Simulation summary

Q: What does r²SCAN give for Zr2TiPb3O9 (Cmmm)?
A: The calculated density is 8.005 g/cc, the mean nearest-neighbor separation is 2.117 Å, the lattice constant a is 5.801 Å, the lattice constant b is 17.49 Å, the c is 4.073 Å and the mean Ti-site bond distance (CN = 6) is 1.977 Å.